Computed values

Formula & Method & Remark & ΔE for dissociative chemisorption from the free gas [eV] \\
\hline
one HCl molecule on unsupported graphene containing a single-hexagon pore of six vacant sites & RPBE-D3(0) on r2SCAN+rVV10 geometries & r2SCAN+rVV10 missed its lab check on the few such cases measured; one such state, which may not be the lowest & -4.61 \\
one H2 molecule on free-standing pristine monolayer 1H-WS2 & HSE06-D3(BJ) on r2SCAN+rVV10 geometries & r2SCAN+rVV10 missed its lab check on the few such cases measured; bonds of the sheet break open; one such state, which may not be the lowest & 2.89 \\